ordered Sn0.25Ge0.75Te [Pmn2_1], free holes; HSE06+SOC; max. power factor/τ (Seebeck magnitude ≥ 100 μV/K, T = 300 K) 16 ×10¹⁰ W/(m K² s)